Sc4Ag3Al (R-3m) | r²SCAN | plasma frequency 4.11 eV | Fermi velocity v_F (rms) 4.28 ×10⁵ m/s | ρ_0λ product 13.0 ×10⁻¹⁶ Ω m² | lowest Drude plasma frequency 3.67 eV | ω_p,max 4.31 eV | electrical resistivity times electron mean free path (ρ·λ) for transport along the best axis 11.9 ×10⁻¹⁶ Ω m²
Lu2TiO5 (C2/c) | r²SCAN shifted to the HSE06 gap | refractive index at 589 nm normal to the ab plane 2.08 | n (E ∥ a, λ = 589 nm) 2.14 | refractive index along the b axis at 589 nm 2.17
C6H2F4 (C2/c) | r²SCAN+rVV10 | electron band mass 2.60 m_0
Sc6MnGa2 (P-62m) | r²SCAN | N_3d(E_F) of Sc in states/(eV·Sc atom) 0.69 | N_3d(E_F) of Mn in states/(eV·Mn atom) 0.59 | N_4s(E_F) of Ga in states/(eV·Ga atom) 0.013 | N_4p(E_F) of Ga in states/(eV·Ga atom) 0.26